Computed values

Within vdW-DF3-opt2, tetragonal MgRuSc$_2$ (P4/mmm) (at the lattice parameters of MgSc$_2$Zr) is found to have a density of states within about 0.2 eV of the Fermi energy of 0.561 states/eV per atom and a mean Fermi speed of 4.367 10⁵ m/s.
rhombohedral Ir$_3$S$_8$ (R$\bar{3}$) was studied in r2SCAN meta-GGA, where its density of states within about 0.4 eV of the Fermi energy equals 0.232 states/eV per atom, its G$_H$ equals 87.64 GPa, its VRH Young's modulus equals 213.0 GPa, its C11 equals 250.2 GPa, its C12 equals 75.72 GPa and its C13 equals 68.02 GPa.
Within r²SCANh, Mg4Bi2O (I4/mmm) is found to have a calculated lowest direct band-gap energy E$_{dir}$ of 1.425 eV.
Within PET-OMAD-S (machine-learned potential), triclinic BeHgMg$_2$S$_2$Te$_4$Zn$_2$ (P1) is found to have a formation energy from the elements of -0.62 eV/atom.
monoclinic Mg$_5$O$_6$Ta (C2/m) was studied in vdW-DF2 (remark: doubtful: a missing or small moment may come from starting with too little spin, or none), where its cell volume per atom equals 10.6 A^3/atom.
Within DFT (PBEsol), orthorhombic Ga$_5$Hf (Cmmm) (at the lattice parameters of HfAl$_5$) (remark: without LO-TO splitting) is found to have an ω$_{max}$(Γ) of 203 cm⁻¹.
Within DFT (PBEsol), tetragonal Ga$_2$Pt$_3$Zn (P4/mmm) is found to have a formation energy from the elements of -0.53 eV/atom.
Within SevenNet-0 (machine-learned potential), Y2Ni2Te (P-6m2) (+1% biaxial strain in the (0001) plane) (remark: without LO-TO splitting) is found to have an ω$_{max}$(Γ) of 159 cm⁻¹.
TaTi3Si4 (Pmm2) was studied in r2SCAN meta-GGA, where its formation energy from the elements equals -0.43 eV/atom.
cubic BaGeSr (F$\bar{4}$3m) was studied in HSE06 hybrid DFT, where its cell volume per atom equals 40.8 A^3/atom.
Within r2SCAN meta-GGA, orthorhombic Ge$_2$Si$_4$WZr$_2$ (C222) is found to have a λ$_e$-ph of 0.280 and an electron mean free path (EMFP) at room temperature of 12.39 nm.
Within DFT (PBEsol), ScAlCO (P63mc) (remark: without LO-TO splitting) is found to have an ω$_{max}$(Γ) of 806 cm⁻¹.
Within HSE06 hybrid DFT, monoclinic CrN$_6$Ti$_3$V$_2$ (C2/m) is found to have a cell volume per atom of 9.2 A^3/atom.
Within HSE06 hybrid DFT, monoclinic Al$_5$P$_4$Sb (Cm) (at the lattice parameters of Ga$_5$P$_4$Sb) (remark: without LO-TO splitting) is found to have an ω$_{max}$(Γ) of 444 cm⁻¹.
Within r2SCAN meta-GGA, hexagonal GaN (uniaxial [1$\bar{1}$00] strain of -1.2%) is found to have an a of 3.164 Å, a unit-cell edge length c of 5.203 Å, a calculated density of 6.117 g/cm3, a mean nearest-neighbour distance of 1.942 Å, a distance from nitrogen to the closest atom in its first coordination shell of 1.942 Å and a longest N bond length in the first coordination shell of 1.955 Å. In experiments on GaN (wurtzite, P63mc), a = 3.189, c = 5.186 Å (single crystal, 5e+19 carriers per cm³, 298 K, high-pressure grown platelets). In experiments on unstrained GaN (P63mc), the density is 6.1 g/cm³ (298 K).
cubic Cu$_4$InSn (F$\bar{4}$3m) was studied in PET-OMat-S (machine-learned potential) (remark: without LO-TO splitting), where its ω$_{max}$(Γ) equals 265 cm⁻¹.
Within r²SCAN+D3(BJ), hexagonal AsHf$_4$O$_2$Te (P$\bar{6}$m2) is found to have a formation energy from the elements of -1.45 eV/atom.
Within DFT (PBEsol), tetragonal K$_3$Po$_2$Rb (P$\bar{4}$m2) is found to have a cell volume per atom of 48.8 A^3/atom.
Within PET-OMAD-S (machine-learned potential), cubic CuHfPtZn (F$\bar{4}$3m) (at the lattice parameters of TaPtCuZn) is found to have a lowest q = 0 optical phonon frequency ν$_{opt}$ (minus sign if imaginary) of 113.0 cm⁻¹.
monoclinic LuO$_4$Y (Cm) was studied in HSE06 hybrid DFT, where its calculated lowest direct band-gap energy E$_{dir}$ equals 5.972 eV.
Ba2Ga3Sn (Pmm2) was studied in N12, where its formation energy from the elements equals -0.45 eV/atom.
orthorhombic S$_2$SbY$_3$ (Immm) was studied in DFT (PBEsol), where its B$_0$ equals 85 GPa.
monoclinic BrFr$_2$I$_3$Tl$_2$ (Pm) (uniaxial [001] strain of -2%) was studied in DFT (PBEsol), where its E(ε) − E(0) equals 0.474 meV/atom and its applied uniaxial stress (σ > 0 for tension) equals -0.159 GPa.
Ba2Sb (Fm-3m) (on the lattice of Ba2As) was studied in HSE06 hybrid DFT, where its calculated energy gap equals 0.00 eV.